With HSE06 hybrid DFT, we obtain for a 2D sheet of GaSF a computed widest gap near the Fermi level of 4.640 eV and a computed gap between filled and empty levels of 4.640 eV. Calculations on S substituting for As (site 3 of 5) in In3Al3PAs5 in Pm (1 in 10) with HSE06 hybrid DFT yield a computed widest gap near the Fermi level of 1.069 eV and a computed gap between filled and empty levels of 0.000 eV. With HSE06+D3(BJ), we obtain for AlPS<sub>2</sub>Se<sub>2</sub> in P222 a computed widest gap near the Fermi level of 2.536 eV and a computed gap between filled and empty levels of 2.536 eV. With PBE0, we obtain for vanadium substituting for Pt in PtZr<sub>2</sub>S<sub>6</sub> in P-3m1 (site fraction 1/4) (remark: doubtful) a computed widest gap near the Fermi level of 0.957 eV.